DFT results

We ran RPBE//rev-vdW-DF2 on CH<sub>2</sub>NHC on Ni(111) (remark: the same calculation in rev-vdW-DF2 missed its lab check) and found that its E<sub>f</sub> [CH<sub>4</sub>(g)/NH<sub>3</sub>(g)/H<sub>2</sub>(g) reference] is 4.03 eV. When Pt<sub>2</sub>LuB [P6<sub>2</sub>22, No. 180] (r²SCAN geometry) is calculated with DFT-PBEsol, the Sharvin conductance per unit area through the (0001) plane is 0.133 ×10¹⁵ S/m², the Sharvin conductance per unit area through the (10-10) plane is 0.121 ×10¹⁵ S/m², the Sharvin conductance per unit area through the (11-20) plane is 0.119 ×10¹⁵ S/m² and the Sharvin conductance per unit area through the (10-11) plane is 0.131 ×10¹⁵ S/m². We ran r2SCAN on HSE06 geometries on a vacancy of Ge next to interstitial F in zinc-blende SiGe [F-43m] (an ordered alloy, charge -1, spin 1, about Cs symmetry, nucleus: F with 1 Si at 1.63 Å, part of the defect, 2.84 Å from the atom with the most spin) (remark: rough, as it's sensitive to the k-mesh; in a test radical the isotropic part was over 25% off the all-electron value) and found that its ¹⁹F isotropic hyperfine interaction A<sub>iso</sub> is 24.9 MHz and its ¹⁹F axial hyperfine parameter (A∥ − a<sub>iso</sub>)/2 is -5.21 MHz. We ran r2SCAN-D4//ωB97X-D3(BJ) on the EI fragmentation ZrF<sub>4</sub>(PH<sub>3</sub>) + e⁻ → [PH<sub>3</sub>]⁺ + ZrF<sub>4</sub> + 2e⁻ (gas phase) (remark: not checked against measurements) and found that its 0 K thermochemical threshold energy is 10.04 eV. We ran RPBE ΔSCF on r2SCAN+rVV10 geometries on an O atom (bonded to H, and to Si and Co of the surface) of intact adsorbed OH on pristine CoSi<sub>2</sub>(111) terminated by a complete Si–Co–Si triple layer (surface coverage 0.91 nm⁻²) (remark: its lab check passed, but had no case like this) and found that its E<sub>B</sub>(O 1s) (E<sub>F</sub> = 0, calibrated to one experimental line) is 531.95 eV. We ran r2SCAN+rVV10 on an isolated Ti atom on suspended defect-free graphene, strained 2% biaxially in tension (TS for passing through the sheet) and found that its magnitude of z relative to the sheet midplane is 0.53 Å, its Bader charge on the Ti atom is 1.67 e, its Hirshfeld spin moment of Ti is 0.46 μB, its total spin moment M<sub>tot</sub> is 0 μB, its nearest-neighbour Ti–C distance is 1.92 Å and its energy cost of deforming the sheet is 12.88 eV. We ran r2SCAN + T-matrix and Boltzmann transport on a N interstitial defect in rocksalt MgO (charge state -1, free-carrier scattering neglected, defect concentration 1 × 10²⁰ cm⁻³) (remark: this method missed its lab check on dopants that give free carriers; the defect's scattering is probably a little low; rough, as an atom is too loosely held to be harmonic) and found that its κ<sub>lat</sub> at 300 K with defect-induced IFC changes alone (defect mass set to zero) is 35.3 W/m-K. We ran PBE0-D3(BJ)//ωB97X-D3(BJ) on the gas-phase silylation Rh(C2H4)2(acac) + Si2H6 → Rh(C2H4)2(SiH3) + SiH3OC(CH3)(CHC(CH3)(O)) (acac: acetylacetonate) (remark: not checked against measurements; a far lower saddle may exist) and found that its 298 K enthalpy of the transition structure for elementary step 2 of 2 on the singlet PES relative to infinitely separated reactants is 40.2 kJ mol⁻¹. We ran HSE06 on r2SCAN geometries on interstitial H (charge 0; as H on metal; nearest metals Zn at 1.7 Å, Zn at 1.7 Å, Ga at 3.1 Å, Ga at 3.2 Å and Zn at 3.4 Å) in InGaZnO<sub>4</sub> (amorphous) (remark: not checked against measurements; a learned potential made the glass; the structure isn't a minimum in HSE06; this form is never the stable one in HSE06) and found that its standard deviation σ of the entire In, Ga and H hyperfine pattern in ESR is 11.4 mT, its standard deviation σ of the entire In, Ga and H hyperfine pattern in ESR after removing the nucleus with the largest contribution is 4.1 mT and its spin PR (fraction of the ~170-atom supercell) is 0.064. We ran DFT (r2SCAN) on an extra Tl atom in amorphous SiO2 (charge +1, mean over cells) (remark: a learned potential made the glass) and found that its Bader net charge q<sub>B</sub> of Tl at the initial site of the migration path is 0.89 e, its net magnetic moment (spin) before the hop is 0 μB, its shortest interatomic distance to Tl in the initial state of migration is 2.88 Å and its elastic strain energy of the glass network at the start of migration is 0.23 eV. We ran RPBE//rev-vdW-DF2 on orthorhombic MoF<sub>6</sub> (remark: not checked against measurements; has imaginary modes) and found that its formation enthalpy is -2.4 eV per atom. We ran a collision-limit estimate on CCSD(T)//PBE0-D3(BJ) on the gas-phase reaction MnCl3 → MnCl2 + Cl (remark: not checked against measurements; a large T1 diagnostic) and found that its upper bound on log10(k∞/s⁻¹) at 200 °C is -1.4, its upper bound on log10(k∞/s⁻¹) at 300 °C is 1.6 and its upper bound on log10(k∞/s⁻¹) at 400 °C is 3.6. We ran transition-state theory on rev-vdW-DF2//r2SCAN+rVV10 on MoO2Cl2 adsorbed on a full inhibitor layer of butanethiol (bound by BuSH → C4H9S* + H*; 0.8 per nm²) on unpassivated a-HfO<sub>2</sub> slab without adsorbates (lateral cell area 1.19 nm², under 10 Pa of gas) (remark: not checked against measurements; one patch of a glass that a learned potential made; with estimated vibrations) and found that its log10 of the equilibrium fractional coverage of the molecular (non-dissociated) precursor state at 400 °C, ignoring its reactions is -0.1. We ran DD-PBE0 on oxygen vacancy in amorphous indium–gallium–zinc oxide (In:Ga:Zn atomic ratio 2:1:3) (remark: a learned potential made the glass; not checked against measurements) and found that its σ of the lowest one-hop vacancy barrier over sites, charge +2 is 0.28 eV. We ran scalar-relativistic LDA on a single gas-phase pair of neutral Al and Pd atoms (lowest-energy state found, classical scattering from the repulsive branch, as a function of c.m. collision energy) (remark: not checked against measurements) and found that its MTCS at 100 eV is 3.55 Å², its MTCS at 300 eV is 2.20 Å², its MTCS at 1000 eV is 1.10 Å² and its MTCS at 3000 eV is 0.527 Å². We ran r2SCAN on r2SCAN+rVV10 geometries on an isolated slab with 6 metal-atom layers built from bulk P42/nmc ZrO<sub>2</sub> in the (110) orientation (planes indexed in a 3.6 Å × 3.6 Å × 5.2 Å cell, 3 O → 2 N exchanges at a coverage of 1 per 26 Å² cell on each face) (remark: not checked against measurements) and found that its parent-crystal ΔE vs. bulk monoclinic (P21/c) is 79.8 meV per cation. When the gas-phase reaction AlH2(OH) → AlH(OH) + H is calculated with a collision-limit estimate on CCSD(T)//PBE0-D3(BJ) (remark: not checked against measurements), the upper bound on log10(k∞/s⁻¹) at 200 °C is -22.6, the upper bound on log10(k∞/s⁻¹) at 300 °C is -15.7 and the upper bound on log10(k∞/s⁻¹) at 400 °C is -10.9. When the adsorbed product of the step O-H* + Si(OEt)4 → O-Si(OEt)3* + EtOH on α-cristobalite SiO2(101) with 4.9 single silanols per nm² (coverage 0.61 per nm²) is calculated with r2SCAN on r2SCAN+rVV10 geometries (remark: the product may have lower forms), the adsorbate-induced vacuum level shift relative to the adsorbate-free surface is -0.47 eV. When an In atom (neighbours O at 2.08, 2.10, 2.14, 2.16 and 2.25 Å; nearest metal In at 3.16 Å; 2.79 Å from the defect) at interstitial H (charge +1; as a hydroxyl; nearest metals Zn at 2.4 Å, In at 2.8 Å, Zn at 2.8 Å, Zn at 2.8 Å and In at 2.9 Å) in amorphous In-Zn-O with In:Zn = 1:5 is calculated with r2SCAN ΔSCF (remark: not checked against measurements; a learned potential made the glass; includes a lasting rearrangement of the glass; without the cell's charged background, about 0.2 eV higher per unit of positive charge), the In 3d core-level shift (CLS) from the mean In binding energy in the pristine film is -0.05 eV. When the gas-phase dissociation AlMe2(SiH3) → AlMe(SiH3) + CH3 is calculated with r2SCAN-D4//ωB97X-D3(BJ) (remark: not checked against measurements), the bond dissociation energy at 0 K is 3.17 eV. When Ta(NH<sub>2</sub>)(HF)F/ε-TaN(10-11) (N-terminated surface) is calculated with rev-vdW-DF2 (remark: this method missed its lab check), the E<sub>f</sub> (vs. Ta(s), HF(g), NH<sub>3</sub>(g), H<sub>2</sub>(g)) is -3.71 eV. We ran HSE06 (relaxed in HSE06) on O_i defect in amorphous In-Ga-Zn oxide, cation ratio In:Ga:Zn = 4:2:3 (at a site where it rests at charge 0 as a peroxide ion, with O bonded to Ga at 1.96 Å, In at 2.19 Å, and O bonded to In at 2.09 Å, Zn at 2.19 Å, In at 2.64 Å) (remark: a learned potential made the glass; not checked against measurements, and a related check on crystals missed; one site in one model; includes a lasting rearrangement of the glass) and found that its correlation energy U is 0.09 eV. When the gas-phase dissociative electron attachment e⁻ + SiH2F2 → SiHF2⁻ + H is calculated with B2GP-PLYP-D3(BJ)//ωB97X-D3(BJ) (remark: not checked against measurements), the 0 K thermochemical threshold energy is 2.40 eV. We ran HSE06-D3(BJ)//r2SCAN+rVV10 on the reaction SiH2(g) + H* → SiH3* (insertion in a surface bond) at a surface Si atom on hydrogen-passivated silicon (001) 2×1 surface at −3.0% strain parallel to the surface (2.22 nm² supercell) (remark: not checked against measurements; a structure isn't fully relaxed) and found that its adsorption energy before reaction, E(adsorbed) − E(separated) is -1.28 eV and its reaction energy relative to the separated reactants is -3.04 eV.